Calculated properties

AgInSeS [I2_12_12_1] by HSE => computed band gap E_g 1.23 eV